- AlGa₅Pt₆ (space group P6̄2m): r²SCAN ρ 12.71 g/cm3, formation energy ΔE_cp relative to the most competing phases 27 meV/atom, energy of cohesion 5.07 eV per atom, D(E_F) 0.21 per eV per atom
- TaZr₂HfRa₄O₁₂ (space group P4/mmm): r²SCAN E_f -3.41 eV per atom
- VS₂ (space group P31m): r²SCAN+rVV10 E_f -1.04 eV per atom
- PtMo₂ (space group P2₁/m): r²SCAN magnetic moment 0.00 Bohr magnetons per atom
- Cu₃Ge₂Nb₂O₁₂(001) surface (space group P1): r²SCAN+U (remark: may be polar) γ_surf 0.75 J/m²
- AlFe₂(011̄2) surface (space group P3̄m1): r²SCAN γ_surf 2.31 J/m²
- Ga₇Zn₃Co₄ (space group P6₃/mmc): r²SCAN+rVV10 (remark: the magnetic order is undecided) maximum local magnetic moment 0.65 μ_B, magnetization 0.00 T, magnitude of the spin polarization at the Fermi level 0.00 %, energy of the lowest non-ferromagnetic order relative to the ferromagnetic state -1 meV per magnetic atom
- NbNaN₂ (space group R3̄m): r²SCAN G 103 GPa, Young's modulus (Y) 249 GPa
- hexagonal La2O3 (space group P-3m1), ion: O, by: vacancy, directions: 1: a learned potential (on structures that it relaxed and DFT didn't) activation energy for oxygen migration by the vacancy mechanism along the most favourable path, from a machine-learned interatomic potential 0.53 eV
- TaYN₂ (space group Pnma), H interstitial: r²SCAN H–host binding energy for a single guest atom -0.14 eV, partial atomic volume of a single added H atom 2.2 Å3, Δμ_tot of the cell upon incorporation of a single H atom 0.00 μ_B
- AlRh (space group Pnma): r²SCAN lowest antisite pair formation energy 1.66 eV
- AlIn₂As₃ (space group Pmn2₁): r²SCAN+rVV10 bulk modulus B 65 GPa
- RbAsN₂(010) surface (space group Cmce): r²SCAN ionisation energy 2.51 eV
- SnGdI₈O₂₃F (space group P1): r²SCAN (remark: the magnetic order is undecided) maximum local magnetic moment 6.84 μ_B, magnetization 0.14 T, energy of the lowest non-ferromagnetic order relative to the ferromagnetic state 0.0 meV per magnetic atom
- Yb6Cu23 (space group Fm-3m): r²SCAN bulk modulus B 96 GPa
- farringtonite (Mg₃P₂O₈): r²SCAN calculated band gap 5.94 eV
- cubic TiSrO₃ (space group Pm3̄m): r²SCAN calculated band gap 2.25 eV [experiment: band gap = 3.2 eV (298 K)]
- ordered Sc₁.₅In₀.₅N (space group P6₃/mmc): r²SCAN G 93 GPa, Young's modulus (Y) 226 GPa
- K2BaAu4 (space group R-3m): r²SCAN+rVV10 ρ 6.84 g/cm3, formation energy ΔE_cp relative to the most competing phases 36 meV/atom, energy of cohesion 3.21 eV per atom, D(E_F) 0.33 per eV per atom
- BaSnSeS (space group P21/c): r²SCAN+rVV10 volume per atom 29.9 Å³ per atom
- Ca2As2O7 (space group P-1): r²SCAN G 47 GPa, Young's modulus (Y) 120 GPa
- RuTi₅Mg₂₄N₂₄ (space group P1): r²SCANh magnetic moment 0.00 Bohr magnetons per atom
- InBiK₂S₄ (space group P2/c): HSE calculated E_g^dir 3.03 eV, calculated band gap in the presence of spin-orbit coupling 2.15 eV
- Fe₃YSi₂(101̄0) surface (space group P6/mmm): r²SCAN γ_surf 1.99 J/m²